Q: What does r²SCAN give for Co2Si on β-Ga2O3(010)?
A: The energy per unit interface area is 1.78 J/m².

Q: What does r²SCAN give for VB2 on SiGe(110)?
A: The energy per unit interface area is 1.57 J/m².

Task: estimate the r²SCAN result for the InGaP$_2$ (001)–NbAu$_2$ interface.
Answer: energy per unit interface area 0.85 J/m²

Task: estimate the r²SCAN result for the InGaP$_2$ (110)–Au$_5$Sn interface.
Answer: energy per unit interface area 0.34 J/m²

Q: What does r²SCAN give for the GaN (10$\bar{1}$0)–PdTe$_2$ interface?
A: The energy per unit interface area is 1.45 J/m².

Q: What does r²SCAN give for the AlGaAs$_2$ (110)–ScCu$_2$Ga interface?
A: The energy per unit interface area is 0.08 J/m².

Task: estimate the r²SCAN result for La2Ni3 on 4H-SiC(0001).
Answer: energy per unit interface area 0.99 J/m²

Task: estimate the r²SCAN result for the β-Ga$_2$O$_3$ ($\bar{2}$01)–Sr interface.
Answer: energy per unit interface area -5.27 J/m²

Q: What does r²SCAN give for the Si (100)–ScSi interface, with segregated Zn?
A: The energy per unit interface area is 1.00 J/m².

Q: What does r²SCAN give for the Ge (100)–LaOs$_2$ interface?
A: The energy per unit interface area is -1.05 J/m².

Task: estimate the r²SCAN result for the InGaP$_2$ (110)–Dy interface.
Answer: energy per unit interface area -4.56 J/m²

Q: What does r²SCAN give for the AlN (000$\bar{1}$)–LaNi$_3$ interface?
A: The energy per unit interface area is 1.20 J/m².

Q: What does r²SCAN give for the CdTe (110)–ZrB$_2$ interface?
A: The energy per unit interface area is 1.77 J/m².

Q: What does r²SCAN give for the ZnO (000$\bar{1}$)–RhGe interface?
A: The energy per unit interface area is 1.52 J/m².

Q: What does r²SCAN give for the AlGaN$_2$ (0001)–ZrMo$_2$ interface?
A: The energy per unit interface area is 0.50 J/m².

Q: What does r²SCAN give for the ZnO (10$\bar{1}$0)–ScNiGa$_2$ interface?
A: The energy per unit interface area is -1.88 J/m².

Task: estimate the r²SCAN result for the ZnTe (110)–PdSi interface.
Answer: energy per unit interface area 0.76 J/m²

Task: estimate the r²SCAN result for the Si (100)–YSi interface, with segregated In.
Answer: energy per unit interface area 0.85 J/m²

Task: estimate the r²SCAN result for WP2 on AlGaN2(0001).
Answer: energy per unit interface area 2.06 J/m²

Q: What does r²SCAN give for the Si (111)–Hf$_5$Si$_3$ interface, with segregated Sb?
A: The energy per unit interface area is 1.15 J/m².

Q: What does r²SCAN give for LaS on diamond(001)?
A: The energy per unit interface area is 3.97 J/m².

Task: estimate the r²SCAN result for the AlGaN$_2$ (10$\bar{1}$0)–Zr$_5$Te$_4$ interface.
Answer: energy per unit interface area 0.57 J/m²

Task: estimate the r²SCAN result for NiSi2 on diamond(110).
Answer: energy per unit interface area 3.64 J/m²

Task: estimate the r²SCAN result for the InGaAs$_2$ (001)–ScNiSi interface.
Answer: energy per unit interface area 0.30 J/m²

Q: What does r²SCAN give for the 4H-SiC (0001)–Pb interface?
A: The energy per unit interface area is 1.95 J/m².

Task: estimate the r²SCAN result for the GaN (0001)–Be$_2$Fe interface.
Answer: energy per unit interface area 1.05 J/m²

Task: estimate the r²SCAN result for the Ge (111)–PtSi interface.
Answer: energy per unit interface area 0.51 J/m²

Task: estimate the r²SCAN result for the 3C-SiC (100)–WC interface.
Answer: energy per unit interface area 3.16 J/m²

Task: estimate the r²SCAN result for the InGaAs$_2$ (001)–ErSi interface.
Answer: energy per unit interface area -0.11 J/m²

Q: What does r²SCAN give for the GaP (100)–Rh$_2$Sn interface?
A: The energy per unit interface area is 0.54 J/m².

Task: estimate the r²SCAN result for the GaN (0001)–K interface.
Answer: energy per unit interface area 1.96 J/m²

Q: What does r²SCAN give for the InAs (100)–Pd$_2$Ge interface?
A: The energy per unit interface area is 0.75 J/m².